r2SCAN meta-GGA predicts that the (100) surface of A15 Mo3Ga (space group Pm-3n) (slab: large) has an E<sub>ads</sub>(H) from r2SCAN of -1.00 eV. r2SCAN meta-GGA gives the ScTiCN(001) surface (space group P4/nmm) (slab: large) an E<sub>ads</sub>(H) from r2SCAN of -0.06 eV. r2SCAN meta-GGA predicts that NiIn<sub>2</sub> (space group Fddd) (slab: large) has an E<sub>ads</sub>(H) from r2SCAN of -0.17 eV. r2SCAN meta-GGA gives the ZrCu<sub>2</sub>P<sub>2</sub>(01-11) surface (space group P-3m1) (slab: large) an E<sub>ads</sub>(H) from r2SCAN of 0.65 eV, a r²SCAN adsorption energy of CO of -0.75 eV and an atomic hydrogen adsorption energy minus CO adsorption energy from the r²SCAN meta-GGA of 1.40 eV. r2SCAN meta-GGA gives the (001) surface of CuMn2Te6 (space group Pbca) (slab: large) an E<sub>ads</sub>(H) from r2SCAN of 0.66 eV, a r²SCAN adsorption energy of CO of -0.24 eV and an atomic hydrogen adsorption energy minus CO adsorption energy from the r²SCAN meta-GGA of 0.91 eV. r2SCAN meta-GGA gives the BaMo<sub>2</sub>O<sub>5</sub>(100) surface (space group P2/m) (slab: large) an E<sub>ads</sub>(H) from r2SCAN of -0.78 eV, an E<sub>ads</sub>(N) from r2SCAN of -1.13 eV and an E<sub>ads</sub>(H) − E<sub>ads</sub>(N) (r2SCAN) of 0.35 eV. r2SCAN meta-GGA gives the Ti<sub>2</sub>AlSi<sub>3</sub>(001) surface (space group Amm2) (slab: large) an E<sub>ads</sub>(H) from r2SCAN of 0.23 eV. r2SCAN meta-GGA gives the CoNi<sub>3</sub>Si<sub>4</sub>(012) surface (space group P2<sub>1</sub>/m) an E<sub>ads</sub>(H) from r2SCAN of -0.73 eV, a r²SCAN adsorption energy of CO of -1.46 eV and an atomic hydrogen adsorption energy minus CO adsorption energy from the r²SCAN meta-GGA of 0.73 eV. r2SCAN meta-GGA predicts that the (021) surface of ZrSi2 (space group Cmcm) (slab: large) has an E<sub>ads</sub>(H) from r2SCAN of -0.63 eV. r2SCAN meta-GGA gives the Ni<sub>2</sub>ZnGa(110) surface (space group P4/mmm) an E<sub>ads</sub>(H) from r2SCAN of -0.59 eV, a r²SCAN adsorption energy of CH<sub>3</sub> of 0.74 eV and an atomic hydrogen adsorption energy minus CH<sub>3</sub> adsorption energy from the r²SCAN meta-GGA of -1.33 eV. r2SCAN meta-GGA predicts that the (100) surface of CuAsTe (space group P21/m) has an E<sub>ads</sub>(H) from r2SCAN of 0.72 eV. r2SCAN meta-GGA predicts that the Co<sub>3</sub>Ni<sub>8</sub>IrSb<sub>12</sub>(11-20) surface (space group P-31m) (slab: large) has an E<sub>ads</sub>(H) from r2SCAN of -0.60 eV, an E<sub>ads</sub>(S) from r2SCAN of -0.82 eV and an E<sub>ads</sub>(H) − E<sub>ads</sub>(S) (r2SCAN) of 0.22 eV. r2SCAN meta-GGA gives the ScAg<sub>3</sub>Hg<sub>2</sub>(301) surface (space group P2<sub>1</sub>/m) an E<sub>ads</sub>(H) from r2SCAN of -0.12 eV, a r²SCAN adsorption energy of CO of -1.07 eV and an atomic hydrogen adsorption energy minus CO adsorption energy from the r²SCAN meta-GGA of 0.95 eV. r2SCAN meta-GGA gives the (001) surface of Ni2Pt3Ag2 (space group I4/mmm) (slab: large) an E<sub>ads</sub>(H) from r2SCAN of 0.15 eV, a r²SCAN adsorption energy of CO of -0.46 eV and an atomic hydrogen adsorption energy minus CO adsorption energy from the r²SCAN meta-GGA of 0.61 eV. r2SCAN meta-GGA gives the Mn<sub>3</sub>FeCo<sub>4</sub>Sb<sub>2</sub>(001) surface (space group I4/mmm) (slab: large) an E<sub>ads</sub>(H) from r2SCAN of 0.50 eV, a r²SCAN adsorption energy of CO of -0.65 eV and an atomic hydrogen adsorption energy minus CO adsorption energy from the r²SCAN meta-GGA of 1.16 eV. r2SCAN meta-GGA predicts that the (0001) surface of Zr5HgC4 (space group P-3m1) (slab: large) has an E<sub>ads</sub>(H) from r2SCAN of 0.06 eV, a r²SCAN adsorption energy of OH of -0.07 eV and an atomic hydrogen adsorption energy minus OH adsorption energy from the r²SCAN meta-GGA of 0.13 eV. r2SCAN meta-GGA gives the YZrSiS<sub>2</sub>(001) surface (space group P4/nmm) (slab: large) an E<sub>ads</sub>(H) from r2SCAN of 0.23 eV, a r²SCAN adsorption energy of CO of -0.40 eV and an atomic hydrogen adsorption energy minus CO adsorption energy from the r²SCAN meta-GGA of 0.63 eV. r2SCAN meta-GGA predicts that the Y<sub>4</sub>SbTe<sub>4</sub>(001) surface (space group I4/m) (slab: large) has an E<sub>ads</sub>(H) from r2SCAN of 0.30 eV, an E<sub>ads</sub>(N) from r2SCAN of 0.13 eV and an E<sub>ads</sub>(H) − E<sub>ads</sub>(N) (r2SCAN) of 0.17 eV. r2SCAN meta-GGA predicts that the Ca<sub>3</sub>Pd<sub>4</sub>Pb<sub>13</sub>(110) surface (space group Pm-3n) (slab: large) has an E<sub>ads</sub>(H) from r2SCAN of 0.06 eV, a r²SCAN adsorption energy of CO of -0.83 eV and an atomic hydrogen adsorption energy minus CO adsorption energy from the r²SCAN meta-GGA of 0.89 eV. r2SCAN meta-GGA predicts that the Ta<sub>2</sub>NbAu<sub>4</sub>(001) surface (space group I4/mmm) (slab: large) has an E<sub>ads</sub>(H) from r2SCAN of 0.20 eV, an E<sub>ads</sub>(Cl) from r2SCAN of -0.80 eV and an E<sub>ads</sub>(H) − E<sub>ads</sub>(Cl) (r2SCAN) of 0.99 eV. r2SCAN meta-GGA predicts that the PtZn<sub>3</sub>(112) surface (space group I4/mmm) has an E<sub>ads</sub>(H) from r2SCAN of -0.26 eV. r2SCAN meta-GGA gives the (10-14) surface of Ti2CN (space group R-3m) (slab: large) an E<sub>ads</sub>(H) from r2SCAN of 0.09 eV. r2SCAN meta-GGA predicts that the Zr<sub>2</sub>Ge<sub>2</sub>PS(001) surface (space group P4mm) (slab: large) has an E<sub>ads</sub>(H) from r2SCAN of -0.78 eV, an E<sub>ads</sub>(S) from r2SCAN of -0.83 eV and an E<sub>ads</sub>(H) − E<sub>ads</sub>(S) (r2SCAN) of 0.05 eV. r2SCAN meta-GGA gives the Fe<sub>2</sub>Ga<sub>3</sub>(11-20) surface (space group P-3m1) an E<sub>ads</sub>(H) from r2SCAN of -0.35 eV, an E<sub>ads</sub>(O) from r2SCAN of -0.28 eV and an E<sub>ads</sub>(H) − E<sub>ads</sub>(O) (r2SCAN) of -0.07 eV. r2SCAN meta-GGA gives the (012) surface of Ni4Ge3Si (space group P21/m) an E<sub>ads</sub>(H) from r2SCAN of -0.60 eV, an E<sub>ads</sub>(O) from r2SCAN of -0.17 eV and an E<sub>ads</sub>(H) − E<sub>ads</sub>(O) (r2SCAN) of -0.43 eV. r2SCAN meta-GGA gives the PtCd(101) surface (space group P4/mmm) (slab: large) an E<sub>ads</sub>(H) from r2SCAN of -0.55 eV, an E<sub>ads</sub>(S) from r2SCAN of -1.23 eV and an E<sub>ads</sub>(H) − E<sub>ads</sub>(S) (r2SCAN) of 0.68 eV. r2SCAN meta-GGA predicts that Ni4GeAs (space group Pnma) (slab: large) has an E<sub>ads</sub>(H) from r2SCAN of -0.45 eV, an E<sub>ads</sub>(Cl) from r2SCAN of -1.29 eV and an E<sub>ads</sub>(H) − E<sub>ads</sub>(Cl) (r2SCAN) of 0.83 eV. r2SCAN meta-GGA predicts that the Mn<sub>2</sub>Al<sub>5</sub>(010) surface (space group Cmcm) (slab: large) has an E<sub>ads</sub>(H) from r2SCAN of 0.03 eV, an E<sub>ads</sub>(N) from r2SCAN of -0.97 eV and an E<sub>ads</sub>(H) − E<sub>ads</sub>(N) (r2SCAN) of 1.01 eV. r2SCAN meta-GGA predicts that the delta-tungsten carbide(10-10) surface has an E<sub>ads</sub>(H) from r2SCAN of -1.55 eV. r2SCAN meta-GGA predicts that the PdPtSb<sub>2</sub>Se<sub>2</sub>(010) surface (space group Pca2<sub>1</sub>) (slab: large) has an E<sub>ads</sub>(H) from r2SCAN of -0.53 eV, a r²SCAN adsorption energy of OOH of 3.90 eV and an atomic hydrogen adsorption energy minus OOH adsorption energy from the r²SCAN meta-GGA of -4.43 eV. r2SCAN meta-GGA predicts that the (001) surface of Sc5Hf6N12 (space group C2/m) (slab: large) has an E<sub>ads</sub>(H) from r2SCAN of 0.15 eV. r2SCAN meta-GGA predicts that the (001) surface of Mo2N (space group Cmcm) (slab: large) has an E<sub>ads</sub>(H) from r2SCAN of -0.76 eV, an E<sub>ads</sub>(N) from r2SCAN of -1.45 eV and an E<sub>ads</sub>(H) − E<sub>ads</sub>(N) (r2SCAN) of 0.69 eV.